We ran MACE-MPA-0 (machine-learned potential) on ZrO2 (P42/nmc) (-3.6% biaxial strain in the (110) plane, other dimensions held) and found that its strain energy per atom is 46.30 meV per atom and its average in-plane normal stress (+ tensile, − compressive) is -19.45 GPa.
When beta-HGaO₂ (biaxial ε∥ = +1%, (001) plane) is calculated with DFT (PBEsol), the strain energy per atom is 1.645 meV per atom and the average in-plane normal stress (+ tensile, − compressive) is 3.263 GPa.
We ran DFT (PBEsol) on Pb₂ZrTiO₆ (PZT 50/50) (Pmm2) (-4.5% strain along [010], no Poisson relaxation) and found that its strain energy per atom is 23.69 meV per atom and its uniaxial stress (+ tensile, − compressive) is -12.37 GPa.
We ran PET-OMat-S+D3(BJ) (machine-learned potential) on antifluorite Na2S (Fm-3m) (+1% biaxial strain in the (001) plane) and found that its strain energy per atom is 0.858 meV per atom and its average in-plane normal stress (+ tensile, − compressive) is 0.601 GPa.